Computed values

With r2SCAN meta-GGA, we obtain for orthorhombic MoAl3B8 (Cmmm, no. 65) a D_calc of 4.29 g/cc, a decomposition energy (negative if stable) of 38 meV/atom and a total density of states (TDOS) at E_F of 0.12 per eV per atom.
Calculations on tetragonal BeCdSi2As4 (I-4, no. 82) with r2SCAN+rVV10 yield a D_calc of 4.68 g/cc, a decomposition energy (negative if stable) of 42 meV/atom and a cohesion energy of 3.59 eV per atom.